Computed values

We ran HSE06+D3 on PdSeS [P2_12_12_1] and found that its formation enthalpy is -0.37 eV per atom. When LaTiTaO6 [Pna21] is calculated with r2SCAN, the formation enthalpy is -3.48 eV per atom. When Sr6ScAl(BO3)6 [R-3] is calculated with HSE06, the formation enthalpy is -3.00 eV per atom. We ran r2SCAN on Co2ZrSi2 [I4/mmm] and found that its formation enthalpy is -0.74 eV per atom. When SnZnCu2Te2Se2 [P1] is calculated with r2SCAN+rVV10, the formation enthalpy is -0.35 eV per atom. When Ti5HfC3 [C2/m] is calculated with r2SCAN, the formation enthalpy is -0.70 eV per atom. When BaS3 [P-42_1m] is calculated with r2SCAN+rVV10, the formation enthalpy is -1.32 eV per atom. When epsilon-Lu2S3 is calculated with r2SCAN, the formation enthalpy is -2.31 eV per atom. We ran r2SCAN on In8CoLi2 [P4/mmm] and found that its formation enthalpy is -0.13 eV per atom. When Zn5Sr [P6/mmm] is calculated with r2SCAN, the formation enthalpy is -0.24 eV per atom. We ran r2SCAN+rVV10 on Sn3Te4 [R-3m] and found that its formation enthalpy is -0.25 eV per atom. When Co5B2P [I4/mcm] is calculated with r2SCAN, the formation enthalpy is -0.25 eV per atom. When fcc Pb is calculated with r2SCAN+rVV10, the formation enthalpy is 0.00 eV per atom. When La2Ca3SrSb2O12 [P1] is calculated with r2SCANh, the formation enthalpy is -2.93 eV per atom. When NaCl-type BiGd is calculated with r2SCAN, the formation enthalpy is -1.09 eV per atom. When PbCd3Ho [Imma] is calculated with r2SCAN, the formation enthalpy is -0.27 eV per atom. We ran r2SCAN on scheelite-type NdAsO4 and found that its formation enthalpy is -2.57 eV per atom. We ran r2SCANh on Zn3MgSe4 [I-42m] and found that its formation enthalpy is -1.05 eV per atom. When Rb2S3 [Cmc2_1] is calculated with PBEsol, the formation enthalpy is -0.82 eV per atom. When RhZrLa [P4/nmm] is calculated with r2SCAN+D4, the formation enthalpy is -0.60 eV per atom. When Bi2Sr2O2Te3 [C2/m] is calculated with r2SCAN+rVV10, the formation enthalpy is -1.55 eV per atom. We ran HSE06 on W3Sb2O12 [P2_1/c] and found that its formation enthalpy is -1.82 eV per atom. When orthorhombic perovskite CrScO3 is calculated with r2SCAN+U, the formation enthalpy is -3.14 eV per atom. We ran vdW-DF-cx on SbSe4I [C2/m] and found that its formation enthalpy is 0.13 eV per atom. When GaTi3C4 [Pm-3m] is calculated with r2SCAN, the formation enthalpy is -0.31 eV per atom. When Tl2Ba [P6_3/mmc] is calculated with optB86b-vdW, the formation enthalpy is -0.44 eV per atom. When Er3Pt [Pnma] is calculated with r2SCAN, the formation enthalpy is -0.81 eV per atom. We ran r2SCAN on Ta3TmC4 [Cmmm] and found that its formation enthalpy is -0.72 eV per atom. We ran r2SCAN+U on Cu6CaO8 [Fm-3m] and found that its formation enthalpy is -1.02 eV per atom. We ran r2SCAN on TiLiKF6 [P2_1/c] and found that its formation enthalpy is -3.52 eV per atom. We ran r2SCAN+rVV10 on ZnNb2SbTe3 [Pm] and found that its formation enthalpy is -0.40 eV per atom. When Sr4SeS3 [Pm-3m] is calculated with HSE06, the formation enthalpy is -2.30 eV per atom.